Computed values

When Heusler AlScAu2 is calculated with DFT-r2SCAN (remark: not checked against measurements; the lattice has imaginary phonons at 295 K in one or more functionals), the relative Fermi surface area of closed hole-like pockets is 61 % and the relative Fermi surface area of closed electron-like pockets is 39 %.
When dinickel boride in I4/mcm is calculated with DFT-r2SCAN (remark: not checked against measurements), the open Fermi surface sheets as a percentage of total Fermi surface area is 87 %, the relative Fermi surface area of closed hole-like pockets is 10 % and the relative Fermi surface area of closed electron-like pockets is 4 %.
We ran DFT-r2SCAN on C15 Mo2Zr in Fd-3m (remark: not checked against measurements) and found that its open Fermi surface sheets as a percentage of total Fermi surface area is 56 % and its relative Fermi surface area of closed hole-like pockets is 44 %.
We ran DFT-r2SCAN on fluorite-type platinum dialuminide (remark: not checked against measurements) and found that its open Fermi surface sheets as a percentage of total Fermi surface area is 86 % and its relative Fermi surface area of closed hole-like pockets is 13 %.
We ran DFT-r2SCAN on HfOsSi in P-62m (remark: not checked against measurements; the lattice has imaginary phonons at 295 K in one or more functionals) and found that its open Fermi surface sheets as a percentage of total Fermi surface area is 90 %, its relative Fermi surface area of closed hole-like pockets is 7 % and its relative Fermi surface area of closed electron-like pockets is 3 %.
When NiAl3 in Pnma is calculated with DFT-r2SCAN (remark: not checked against measurements), the open Fermi surface sheets as a percentage of total Fermi surface area is 87 %, the relative Fermi surface area of closed electron-like pockets is 10 % and the relative Fermi surface area of closed hole-like pockets is 4 %.
We ran DFT-r2SCAN on Cu4MgY in F-43m (remark: not checked against measurements) and found that its open Fermi surface sheets as a percentage of total Fermi surface area is 99 %.
We ran DFT-r2SCAN on Mo3Ir in Pm-3n (remark: not checked against measurements; the lattice has imaginary phonons at 295 K in one or more functionals) and found that its open Fermi surface sheets as a percentage of total Fermi surface area is 71 %, its relative Fermi surface area of closed hole-like pockets is 10 % and its relative Fermi surface area of closed electron-like pockets is 16 %.
When Al2RhLi in Fm-3m is calculated with DFT-r2SCAN (remark: not checked against measurements), the open Fermi surface sheets as a percentage of total Fermi surface area is 86 % and the relative Fermi surface area of closed hole-like pockets is 14 %.
We ran DFT-r2SCAN on calcium in Im-3m (remark: not checked against measurements; the lattice has imaginary phonons at 295 K in one or more functionals) and found that its open Fermi surface sheets as a percentage of total Fermi surface area is 44 % and its relative Fermi surface area of closed electron-like pockets is 56 %.
When half-Heusler MgNiBi in F-43m is calculated with DFT-r2SCAN (remark: not checked against measurements), the open Fermi surface sheets as a percentage of total Fermi surface area is 94 % and the relative Fermi surface area of closed hole-like pockets is 6 %.
When β′-ZnCu is calculated with DFT-r2SCAN (remark: not checked against measurements), the open Fermi surface sheets as a percentage of total Fermi surface area is 85 % and the relative Fermi surface area of closed hole-like pockets is 15 %.
When HfCo2Si2 in I4/mmm is calculated with DFT-r2SCAN (remark: not checked against measurements), the relative Fermi surface area of closed electron-like pockets is 51 % and the relative Fermi surface area of closed hole-like pockets is 49 %.
When W2CoB2 in Immm is calculated with DFT-r2SCAN (remark: not checked against measurements), the open Fermi surface sheets as a percentage of total Fermi surface area is 90 % and the relative Fermi surface area of closed hole-like pockets is 10 %.
When NbRh3 in P63/mmc is calculated with DFT-r2SCAN (remark: not checked against measurements), the open Fermi surface sheets as a percentage of total Fermi surface area is 79 %, the relative Fermi surface area of closed hole-like pockets is 15 % and the relative Fermi surface area of closed electron-like pockets is 5 %.
When AlZr3 in Pm-3m is calculated with DFT-r2SCAN (remark: not checked against measurements), the open Fermi surface sheets as a percentage of total Fermi surface area is 71 % and the relative Fermi surface area of closed hole-like pockets is 29 %.
We ran DFT-r2SCAN on LuOs2Si2 in I4/mmm (remark: not checked against measurements) and found that its relative Fermi surface area of closed hole-like pockets is 79 % and its open Fermi surface sheets as a percentage of total Fermi surface area is 21 %.
When ZrSi2-type LuGe2 is calculated with DFT-r2SCAN (remark: not checked against measurements), the open Fermi surface sheets as a percentage of total Fermi surface area is 79 % and the relative Fermi surface area of closed hole-like pockets is 19 %.
We ran DFT-r2SCAN on Co2YSi2 in I4/mmm (remark: not checked against measurements) and found that its open Fermi surface sheets as a percentage of total Fermi surface area is 65 %, its relative Fermi surface area of closed hole-like pockets is 32 % and its relative Fermi surface area of closed electron-like pockets is 3 %.
We ran DFT-r2SCAN on vanadium aluminum carbide MAX phase in P63/mmc (remark: not checked against measurements) and found that its open Fermi surface sheets as a percentage of total Fermi surface area is 100 %.
When orthorhombic nickel monosilicide in Pnma is calculated with DFT-r2SCAN (remark: not checked against measurements), the open Fermi surface sheets as a percentage of total Fermi surface area is 49 % and the relative Fermi surface area of closed electron-like pockets is 51 %.